Calculated properties

* e + COCl2 → O + CCl2+ + 2e (dissociative ionization, gas phase): ωB97M-V//ωB97X-D3(BJ) (remark: not checked against measurements) thermochemical onset at 0 K 16.34 eV
* gas-phase dissociative electron attachment e⁻ + Cu(OiPr) → Cu⁻ + OiPr: ωB97M-V//ωB97X-D3(BJ) (remark: not checked against measurements) thermochemical onset at 0 K 1.54 eV